{"formula": "Ge3SiS8", "sg": "P-42m", "xc": "r2SCAN+rVV10", "net magnetic moment μ [μB/atom]": 0.00}
{"formula": "Sc3Zr4Tc16Al", "sg": "P3m1", "xc": "DFT-PBEsol", "net magnetic moment μ [μB/atom]": 0.00}
{"formula": "Hg₃As₂Se₆", "sg": "I-43m, cubic", "xc": "r2SCAN+rVV10", "net magnetic moment μ [μB/atom]": 0.00}
{"formula": "Ir₄YCa", "sg": "F-43m, cubic", "xc": "DFT-r2SCAN", "net magnetic moment μ [μB/atom]": 0.00}
{"formula": "ScCu₃O₆", "sg": "Cmmm, orthorhombic", "xc": "r2SCAN+U", "net magnetic moment μ [μB/atom]": 0.00}
{"formula": "MnCN2", "sg": "R-3m", "xc": "DFT-r2SCAN", "net magnetic moment μ [μB/atom]": 0.00}
{"formula": "YCa₄AsS₄", "sg": "Immm, orthorhombic", "xc": "r2SCAN+rVV10", "net magnetic moment μ [μB/atom]": 0.00}
{"formula": "Ga₂PtIrTaHfLi₂", "sg": "R3m, rhombohedral", "xc": "DFT-HSE06", "net magnetic moment μ [μB/atom]": 0.00}
{"formula": "Zr2TiO3", "sg": "P-62m", "xc": "r2SCAN+U", "remark": "the magnetic order is undecided", "net magnetic moment μ [μB/atom]": 0.00}
{"formula": "Co₄Li₃Si₈", "sg": "Pm-3m, cubic", "xc": "DFT-PBEsol", "net magnetic moment μ [μB/atom]": 0.00}
{"formula": "Ba2TiO4", "sg": "Fmm2", "xc": "DFT-r2SCAN", "net magnetic moment μ [μB/atom]": 0.00}
{"formula": "Fe6Be3Ga2Si5", "sg": "P4/mmm", "xc": "DFT-PBEsol", "remark": "the magnetic order is undecided", "net magnetic moment μ [μB/atom]": 0.01}